When a Hg<sub>0.1875</sub>Zn<sub>0.8125</sub>S<sub>0.375</sub>Te<sub>0.625</sub>/InP heterostructure on a (110) InP substrate is calculated with HSE06 with spin–orbit coupling (remark: this method failed a lab check: barrier for electrons), the electron barrier from the first layer into the second is -0.226 eV.

We ran HSE06 with spin–orbit coupling on a Zn<sub>0.3125</sub>Mg<sub>0.6875</sub>Te/CdS<sub>0.25</sub>Te<sub>0.75</sub> heterostructure on a (001) CdTe substrate and found that its electron barrier from the first layer into the second is -0.988 eV, its hole barrier from the first layer into the second is -0.338 eV, its theoretical first layer's gap is 2.386 eV and its theoretical second layer's gap is 1.060 eV.

When a ZnSe/MgS heterostructure on a (001) GaAs substrate is calculated with HSE06 with spin–orbit coupling, the electron barrier from the first layer into the second is 0.582 eV, the hole barrier from the first layer into the second is 1.634 eV, the theoretical first layer's gap is 2.318 eV and the theoretical second layer's gap is 4.534 eV.

When In0.5Al0.25Ga0.25As/InP on InP(001) is calculated with HSE06 with spin–orbit coupling, the electron barrier from the first layer into the second is 0.062 eV, the hole barrier from the first layer into the second is 0.309 eV, the theoretical first layer's gap is 1.013 eV and the theoretical second layer's gap is 1.384 eV.

We ran HSE06 with spin–orbit coupling on Ge/Si0.21875Ge0.6875Sn0.09375 on Ge(001) and found that its electron barrier from the first layer into the second is 0.042 eV, its hole barrier from the first layer into the second is -0.004 eV, its theoretical first layer's gap is 0.716 eV and its theoretical second layer's gap is 0.753 eV.

We ran HSE06 with spin–orbit coupling on an In<sub>0.5</sub>Al<sub>0.5</sub>As/In<sub>0.875</sub>Al<sub>0.125</sub>As<sub>0.3125</sub>P<sub>0.6875</sub> heterostructure on a (001) In<sub>0.375</sub>Al<sub>0.625</sub>As substrate and found that its electron barrier from the first layer into the second is -0.224 eV, its hole barrier from the first layer into the second is 0.057 eV, its theoretical first layer's gap is 1.468 eV and its theoretical second layer's gap is 1.300 eV.

When La0.5Bi0.5ScO3/Sr0.5Pb0.5SnO3 on Sr0.5Pb0.5SnO3(001) is calculated with a dielectric-dependent hybrid with spin–orbit coupling (remark: this method failed a lab check: barrier for electrons), the electron barrier from the first layer into the second is -0.805 eV.

When a β-Al<sub>0.75</sub>In<sub>0.5</sub>Ga<sub>0.75</sub>O<sub>3</sub>/β-Al<sub>0.25</sub>In<sub>0.5</sub>Ga<sub>1.25</sub>O<sub>3</sub> heterostructure on a (001) β-Al<sub>0.75</sub>In<sub>0.5</sub>Ga<sub>0.75</sub>O<sub>3</sub> substrate is calculated with a dielectric-dependent hybrid with spin–orbit coupling, the electron barrier from the first layer into the second is -0.194 eV, the theoretical first layer's gap is 4.942 eV and the theoretical second layer's gap is 4.629 eV.

We ran HSE06 with spin–orbit coupling on InAs/In0.25Ga0.75Sb on InAs(001) and found that its electron barrier from the first layer into the second is 0.801 eV, its hole barrier from the first layer into the second is -0.690 eV, its theoretical first layer's gap is 0.300 eV and its theoretical second layer's gap is 0.411 eV.

When Sr0.5Pb0.5SnO3/BaSn0.25Ti0.75O3 on GdScO3(001) is calculated with a dielectric-dependent hybrid with spin–orbit coupling (remark: this method failed a lab check: barrier for electrons), the electron barrier from the first layer into the second is -0.408 eV.

When a MgS<sub>0.625</sub>Te<sub>0.375</sub>/Cd<sub>0.8125</sub>Mg<sub>0.1875</sub>S heterostructure on a (001) InP substrate is calculated with HSE06 with spin–orbit coupling, the electron barrier from the first layer into the second is -1.206 eV, the hole barrier from the first layer into the second is 0.907 eV, the theoretical first layer's gap is 2.732 eV and the theoretical second layer's gap is 2.433 eV.

We ran HSE06 with spin–orbit coupling on InP/In0.25Al0.625Ga0.125As on InP(110) and found that its electron barrier from the first layer into the second is 0.294 eV, its hole barrier from the first layer into the second is -0.205 eV, its theoretical first layer's gap is 1.384 eV and its theoretical second layer's gap is 1.473 eV.

We ran HSE06 with spin–orbit coupling on an AlSb/In<sub>0.9375</sub>Al<sub>0.0625</sub>As heterostructure on a (001) InAs substrate and found that its electron barrier from the first layer into the second is -1.282 eV, its hole barrier from the first layer into the second is 0.257 eV, its theoretical first layer's gap is 1.419 eV and its theoretical second layer's gap is 0.394 eV.

When an Al<sub>0.8125</sub>Ga<sub>0.1875</sub>As/GaAs<sub>0.375</sub>P<sub>0.625</sub> heterostructure on a (001) GaAs substrate is calculated with HSE06 with spin–orbit coupling, the electron barrier from the first layer into the second is 0.019 eV, the hole barrier from the first layer into the second is -0.304 eV, the theoretical first layer's gap is 1.967 eV and the theoretical second layer's gap is 1.682 eV.

When β-Al1.25In0.25Ga0.5O3/β-Al0.75Ga1.25O3 on β-Al0.75Ga1.25O3(001) is calculated with a dielectric-dependent hybrid with spin–orbit coupling, the electron barrier from the first layer into the second is 0.025 eV, the theoretical first layer's gap is 6.040 eV and the theoretical second layer's gap is 5.937 eV.

When In0.9375Ga0.0625As/In0.3125Al0.25Ga0.4375As0.3125Sb0.6875 on In0.9375Al0.0625As(001) is calculated with HSE06 with spin–orbit coupling, the electron barrier from the first layer into the second is 0.825 eV, the hole barrier from the first layer into the second is -0.423 eV, the theoretical first layer's gap is 0.315 eV and the theoretical second layer's gap is 0.717 eV.

We ran a dielectric-dependent hybrid with spin–orbit coupling on a La<sub>0.5</sub>Y<sub>0.5</sub>LuO<sub>3</sub>/BaHf<sub>0.5</sub>Ti<sub>0.5</sub>O<sub>3</sub> heterostructure on a (001) BaHf<sub>0.5</sub>Ti<sub>0.5</sub>O<sub>3</sub> substrate (remark: this method failed a lab check: barrier for electrons) and found that its electron barrier from the first layer into the second is -2.811 eV.

We ran HSE06 with spin–orbit coupling on an In<sub>0.625</sub>Al<sub>0.375</sub>Sb/AlSb heterostructure on a (001) AlSb substrate and found that its electron barrier from the first layer into the second is 0.278 eV, its hole barrier from the first layer into the second is 0.440 eV, its theoretical first layer's gap is 0.825 eV and its theoretical second layer's gap is 1.543 eV.

We ran HSE06 with spin–orbit coupling on an In<sub>0.3125</sub>Ga<sub>0.6875</sub>As/In<sub>0.8125</sub>Ga<sub>0.1875</sub>P heterostructure on a (110) In<sub>0.8125</sub>Ga<sub>0.1875</sub>P substrate and found that its electron barrier from the first layer into the second is 0.286 eV, its hole barrier from the first layer into the second is 0.474 eV, its theoretical first layer's gap is 0.764 eV and its theoretical second layer's gap is 1.524 eV.

We ran a dielectric-dependent hybrid with spin–orbit coupling on a SrSnO<sub>3</sub>/Ba<sub>0.5</sub>Pb<sub>0.5</sub>Zr<sub>0.25</sub>Ti<sub>0.75</sub>O<sub>3</sub> heterostructure on a (001) Ba<sub>0.5</sub>Pb<sub>0.5</sub>Zr<sub>0.25</sub>Ti<sub>0.75</sub>O<sub>3</sub> substrate (remark: this method failed a lab check: barrier for electrons) and found that its electron barrier from the first layer into the second is -0.375 eV.

When an In<sub>0.6875</sub>Ga<sub>0.3125</sub>As<sub>0.5</sub>Sb<sub>0.5</sub>/In<sub>0.25</sub>Al<sub>0.75</sub>As<sub>0.3125</sub>Sb<sub>0.6875</sub> heterostructure on a (001) InAs substrate is calculated with HSE06 with spin–orbit coupling, the electron barrier from the first layer into the second is 0.984 eV, the hole barrier from the first layer into the second is 0.243 eV, the theoretical first layer's gap is 0.209 eV and the theoretical second layer's gap is 1.435 eV.

We ran HSE06 with spin–orbit coupling on a Ge/GaAs<sub>0.875</sub>Sb<sub>0.125</sub> heterostructure on a (110) Ge substrate (remark: this method failed a lab check: barrier for electrons) and found that its electron barrier from the first layer into the second is -0.005 eV.

When an In<sub>0.3125</sub>Al<sub>0.5625</sub>Ga<sub>0.125</sub>P/In<sub>0.4375</sub>Ga<sub>0.5625</sub>As<sub>0.9375</sub>P<sub>0.0625</sub> heterostructure on a (110) GaAs substrate is calculated with HSE06 with spin–orbit coupling, the electron barrier from the first layer into the second is -0.365 eV, the hole barrier from the first layer into the second is -0.909 eV, the theoretical first layer's gap is 2.170 eV and the theoretical second layer's gap is 0.895 eV.

We ran HSE06 with spin–orbit coupling on an Al<sub>0.9375</sub>Ga<sub>0.0625</sub>P/GaAs heterostructure on a (110) AlP<sub>0.875</sub>Sb<sub>0.125</sub> substrate and found that its electron barrier from the first layer into the second is 0.390 eV, its hole barrier from the first layer into the second is -1.121 eV, its theoretical first layer's gap is 2.158 eV and its theoretical second layer's gap is 1.426 eV.

We ran HSE06 with spin–orbit coupling on a Zn<sub>0.3125</sub>Cd<sub>0.5</sub>Mg<sub>0.1875</sub>S/Zn<sub>0.8125</sub>Cd<sub>0.1875</sub>Se heterostructure on a (001) Zn<sub>0.8125</sub>Cd<sub>0.1875</sub>Se substrate and found that its electron barrier from the first layer into the second is 0.103 eV, its hole barrier from the first layer into the second is -0.749 eV, its theoretical first layer's gap is 2.716 eV and its theoretical second layer's gap is 2.071 eV.

We ran HSE06 with spin–orbit coupling on an InP/In<sub>0.6875</sub>Ga<sub>0.3125</sub>As<sub>0.1875</sub>P<sub>0.8125</sub> heterostructure on a (001) InP substrate and found that its electron barrier from the first layer into the second is -0.023 eV, its hole barrier from the first layer into the second is -0.178 eV, its theoretical first layer's gap is 1.384 eV and its theoretical second layer's gap is 1.184 eV.

When a SrSn<sub>0.5</sub>Ti<sub>0.5</sub>O<sub>3</sub>/KNb<sub>0.5</sub>Sb<sub>0.5</sub>O<sub>3</sub> heterostructure on a (001) SrTiO<sub>3</sub> substrate is calculated with a dielectric-dependent hybrid with spin–orbit coupling (remark: this method failed a lab check: barrier for electrons), the electron barrier from the first layer into the second is -0.501 eV.

When a GaAs<sub>0.3125</sub>Sb<sub>0.6875</sub>/GaSb heterostructure on a (001) GaP<sub>0.125</sub>Sb<sub>0.875</sub> substrate is calculated with HSE06 with spin–orbit coupling, the electron barrier from the first layer into the second is 0.332 eV, the hole barrier from the first layer into the second is -0.154 eV, the theoretical first layer's gap is 0.484 eV and the theoretical second layer's gap is 0.661 eV.

When a ZnSe<sub>0.625</sub>Te<sub>0.375</sub>/In<sub>0.5625</sub>Al<sub>0.4375</sub>As<sub>0.875</sub>P<sub>0.125</sub> heterostructure on a (110) InP substrate is calculated with HSE06 with spin–orbit coupling (remark: this method failed a lab check: barrier for electrons), the electron barrier from the first layer into the second is -0.151 eV.

When an Al<sub>0.3125</sub>Ga<sub>0.6875</sub>As/In<sub>0.1875</sub>Al<sub>0.8125</sub>P heterostructure on a (001) AlAs<sub>0.4375</sub>P<sub>0.5625</sub> substrate is calculated with HSE06 with spin–orbit coupling, the electron barrier from the first layer into the second is -0.450 eV, the hole barrier from the first layer into the second is 0.896 eV, the theoretical first layer's gap is 1.774 eV and the theoretical second layer's gap is 2.220 eV.

When a GaAs<sub>0.625</sub>P<sub>0.375</sub>/AlP heterostructure on a (001) Al<sub>0.1875</sub>Ga<sub>0.8125</sub>P substrate is calculated with HSE06 with spin–orbit coupling, the electron barrier from the first layer into the second is -0.604 eV, the hole barrier from the first layer into the second is 1.088 eV, the theoretical first layer's gap is 1.728 eV and the theoretical second layer's gap is 2.213 eV.

When a KTaO<sub>3</sub>/PbTi<sub>0.5</sub>Ge<sub>0.5</sub>O<sub>3</sub> heterostructure on a (001) PbTi<sub>0.5</sub>Ge<sub>0.5</sub>O<sub>3</sub> substrate is calculated with a dielectric-dependent hybrid with spin–orbit coupling (remark: this method failed a lab check: barrier for electrons), the electron barrier from the first layer into the second is 0.640 eV.